Calculated properties

1. ZnB₂C₈N₈ in P3̄m1, trigonal, sheet, 1 layer: HSE06+D3 cleavage energy 0.34 J/m²